Computed values

Crystal  Symmetry  System  Theory  Calculated Eg [eV]  lab value
SnSi3  P-4m2, No. 115  -  MN15  1.8  -
Sr3GeO  Pnma, No. 62  biaxial ε∥ = +1.5%, (001) plane  sX-LDA  0.5  -
Ti2SrBaO6  P4mm, No. 99  biaxial ε∥ = +0.8%, (001) plane  rev-vdW-DF2  1.9  Ba0.5Sr0.5TiO3 (alloy, Pm-3m): optical gap = 3.05 eV (film, spin-coated at 5500 rpm on Si, annealed at 850 C, Tauc plot from reflectance)
ZnCdAu2  P4/mmm, No. 123  initial structure: P4/mmm  GGA-PBEsol  0.0  -